Calculated properties

With r2SCAN, we obtain for ordered Y2Al0.5Ga0.5Si2 (space group No. 12) a mean nearest-neighbour (NN) distance of aluminum for a coordination number of 4 of 2.641 Å and a mean nearest-neighbour (NN) distance of gallium for a coordination number of 4 of 2.655 Å. Calculations on theta-aluminum oxide with r2SCAN yield a mean nearest-neighbour (NN) distance of aluminum for a coordination number of 4 of 1.826 Å.